First-principles data

[r2SCAN meta-GGA] orthorhombic TiV2C2 (space group No. 71): bulk modulus = 213 GPa